Computed values

gaseous MnCp2, name: bis(cyclopentadienyl)manganese by binary-encounter-Bethe (BEB) theory on Hartree-Fock orbitals with an ωB97M-V threshold (remark: not checked against measurements; its ionization threshold is unsure; Hartree-Fock's electronic state may differ from DFT's; a ground state's spin is unsure) => total electron-impact ionization cross section at 8 eV 0.535 Å², total electron-impact ionization cross section at 10 eV 1.50 Å², total electron-impact ionization cross section at 12 eV 2.96 Å², total electron-impact ionization cross section at 15 eV 5.21 Å², total electron-impact ionization cross section at 20 eV 10.1 Å², total electron-impact ionization cross section at 30 eV 17.6 Å²
adsorbed HCl on β-Si3N4(0001) with surface densities of 6.0 nm⁻² NH2 and 6.0 nm⁻² NH, coverage 0.67 × 10¹⁴ cm⁻², molecular state by RPA@PBEsol//r2SCAN+rVV10 (remark: not checked against measurements; at best metastable, as a reacted form is lower in r2SCAN+rVV10) => adsorption energy (negative if bound) -0.09 eV